First-principles data

With HSE06+rVV10 on r2SCAN+rVV10 geometries, we obtain for single Ca atom on free-standing monolayer 1H-MoSe2 with a single Mo vacancy (remark: not checked against measurements; a trap on the path costs more to leave; leaving the opening costs more) an out-of-plane migration barrier through the layer from the landing site of 0.14 eV.

With CCSD(T)//ωB97X-D3(BJ), we obtain for the gas-phase ion-pair formation e⁻ + SeCl(NHtBu) → SeCl⁻ + NHtBu⁺ (rearranged) + e⁻ (remark: not checked against measurements) a thermochemical onset at 0 K of 5.18 eV.

With PBEsol on HSE06 geometries, we obtain for a calcium-for-tin substitution (CaSn) in rutile SnO2 (space group P42/mnm) (charge 0, spin 1, about C2v symmetry, nucleus: Sn with 6 O at 2.00 to 2.09 Å, 3.67 Å from the atom with the most spin, mean of 4 alike) (remark: the isotropic part lacks core polarization) an isotropic ¹¹⁹Sn hyperfine coupling constant A_iso of 19.5 MHz and an anisotropic ¹¹⁹Sn hyperfine coupling constant b (A∥ = a + 2b) of -0.40 MHz.

With ωB97M-V/C-PCM//B3LYP-D4, we obtain for the aqueous cleavage of the Si-O bond of Si(OH)F2-OSiH3 (a cluster model of SiO2) by OH⁻ (1 further explicit water, etchant at 1 mol/L, associative path) (remark: this method missed its lab check; with so few waters the barrier may be far off) a largest free energy barrier at 25 °C measured from the reactants or any preceding minimum of 58.4 kJ mol⁻¹ and a decadic logarithm of the Eyring–Polanyi rate per bond in s⁻¹ at 25 °C with etchant at 1 mol dm⁻³ of 2.6.

Calculations on a free-standing [100] nanowire (d = 0.64 nm) of PdSi (space group Pnma) (12-atom Pd6Si6 repeat unit, axial transport at 300 K) with PBEsol on rescaled r2SCAN geometries (remark: not checked against measurements) yield a ballistic conductance G with a rigid -0.2 eV shift of the Fermi level of 2.11 G₀, a ballistic conductance G with a rigid -0.1 eV shift of the Fermi level of 1.93 G₀, a ballistic conductance G with a rigid +0.1 eV shift of the Fermi level of 1.02 G₀ and a ballistic conductance G with a rigid +0.2 eV shift of the Fermi level of 1.00 G₀.

With rev-vdW-DF2//r2SCAN+rVV10, we obtain for the reaction Ga* + 3 F* + 2 PMe3(g) → GaF3(PMe3)2(g) at the added Ga atom (originally bonded to 6 F) on GaF3(01-12) with an extra GaF3 formula unit (2.01 nm² supercell) (remark: not checked against measurements) an overall energy of reaction per atom etched of -0.17 eV.

Calculations on the etch step *Ru + *O → RuO(g) (the Ru is an adatom, and takes O from the terrace) on Ru(10-10) with 1.1 O per nm² on its terrace (0.92 nm² cell) with r2SCAN+rVV10 (remark: not checked against measurements; its electronic state is in doubt; r2SCAN+rVV10's magnetism here may be an artefact; the open-shell product is less sure) yield an overall activation barrier including product desorption (maximum energy increase from any state to a subsequent one) of 6.18 eV.

With LAK on r2SCAN geometries, we obtain for a Zn atom (bonded to 4 O; 3.56 Å from the defect) at an O vacancy holding two H (charge +2; as one H on metal and a hydroxyl; the missing O was bonded to 4 Zn; nearest metals Zn at 1.8 Å, Zn at 2.1 Å, Zn at 2.7 Å, Zn at 2.9 Å and Ga at 3.5 Å) in amorphous oxide with a metal composition of In:Ga:Zn = 1:3:6 (remark: such values missed their lab check; a learned potential made the glass) a ⁶⁷Zn quadrupolar coupling constant C_Q of 17.2 MHz.